First-principles data

formula & space group & theory & remark & mixing energy relative to Si and C in the Fd-3m structure [meV atom⁻¹] \\
\hline
SiC3 & P-4m2, tetragonal & PET-OMat-S (machine-learned potential) & doubtful: the cell and its end members may not have kept one structure & 419.1 \\